DFT results

Compound  Symmetry  System  Theory  Remark  He height above the topmost host atom [Å]
Ir  Fm-3m  cleavage through a sheet of interstitial He in the (111) plane, 3.91 He per nm² or 1 per 4 primitive cells of the plane, neutral cell, cut between atomic planes 2.22 Å apart, with He on the relaxed surface after cleaving  r²SCAN  the height means little  3.84